Ir(111)-(2×2) with 0.25 ML of O in fcc sites, F atom (bonded to Ti, and to Ir of the surface; F-Ti 2.08 Å, F-surface Ir 2.06 Å) of intact adsorbed TiF4, adsorbed at a surface density of 0.98 × 10¹⁴ per cm² by PBEsol ΔSCF on r²SCAN+rVV10 geometries (remark: not checked against measurements; partly dissociated, with a bond stretched by over 18%; a bond of the surface opens) => ΔBE(F 1s) vs. F bonded to Ti in TiF4(g) (adsorbate-free surface work function Φ added) -3.80 eV
hydroxylated monoclinic HfO2(-111), with 2.3 terminal OH and 2.3 bridging OH per nm², after 4.6 exchanges per nm² of OH for F, one impact of a neutral 50 eV Ar atom, incident along the normal, aimed at a point 0.1 Å from the highest Hf atom, on a line that passes 1.88 Å from F 0.6 Å above the top and 0.10 Å from Hf 0.4 Å below the top, slab at 0 K, at the moment of the greatest force on the projectile by DFT-r2SCAN (remark: not checked against measurements; the pseudopotentials make the closest collision's repulsion too high; one trajectory, not a mean) => potential energy relative to the slab at rest and the projectile at infinity 41.54 eV